Computed values

With MACE-MPA-0 (machine-learned potential), we obtain for Nb_Cu in cubic CuBC4N4 [P-43m, no. 215] (1/4 substitution) a ΔE_sub of -0.49 eV. With LDA, we obtain for Si substituting for Ti (12-fold site) in Ti5Se4 [I4/m] (1 in 15) (remark: doubtful: it includes the strain energy of another functional's geometry) a ΔE_sub of 1.01 eV. With HSE06, we obtain for Ga_Mg (site 1 of 4) in tetragonal Mg9In2Al [P4/mmm, no. 123] (1/36 substitution) a ΔE_sub of -0.11 eV. With HSE06, we obtain for In_Si in orthorhombic Ti5Ge2Si [Fmmm, no. 69] (1/4 substitution) a ΔE_sub of 1.72 eV. Calculations on Nb substituting for Si in CsCl-type RuSi [Pm-3m] (1 in 16) with HSE06 (remark: doubtful) yield a ΔE_sub of 1.14 eV. Calculations on In_Zn (10-fold site) in monoclinic LuZn12 [C2/m, no. 12] (1/24 substitution) with PET-MAD-S 1.6 (machine-learned potential) yield a ΔE_sub of 0.71 eV. Calculations on Li substituting for Si in Al2SiO5 [Pnnm] (1 in 4) with MACE-MPA-0 (machine-learned potential) yield a ΔE_sub of 9.52 eV. With PBEsol, we obtain for I_Se in monoclinic Hg2Zn2S3Se [Cm, no. 8] (1/4 substitution) a ΔE_sub of 0.85 eV. Calculations on Ge_In (site 2 of 3) in monoclinic In3PAs2 [P2_1, no. 4] (1/12 substitution) with PBEsol+D3 (remark: doubtful: it includes the strain energy of another functional's geometry) yield a ΔE_sub of 0.92 eV. Calculations on Br substituting for Cl in Fr2TaCl6 [Fm-3m] (1 in 24) with PBEsol yield a ΔE_sub of 0.38 eV. With r2SCAN+D3(BJ), we obtain for Bi_Ge in monoclinic Zr2TiGeO8 [P2, no. 3] (1/4 substitution) (remark: doubtful: it includes the strain energy of another functional's geometry) a ΔE_sub of 2.91 eV. Calculations on Ru_Mo in trigonal MoN [P3m1, no. 156] (1/18 substitution) with PBEsol yield a ΔE_sub of 1.69 eV. Calculations on Ga_Cu in stannite-type Cu2ZnGeTe4 (1/8 substitution) with PBEsol yield a ΔE_sub of 0.37 eV. Calculations on Mn substituting for Fe in FeNi6Ge [P4/mmm] (1 in 4) with r2SCAN yield a ΔE_sub of -0.36 eV. With BLYP, we obtain for Fe substituting for Ru in hcp Ru [P63/mmc] (1 in 36) (remark: doubtful: it includes the strain energy of another functional's geometry) a ΔE_sub of 0.17 eV. Calculations on Ta_W in trigonal Rb3NaW2O8 [P-3m1, no. 164] (1/6 substitution) with r2SCAN+rVV10 yield a ΔE_sub of 1.42 eV.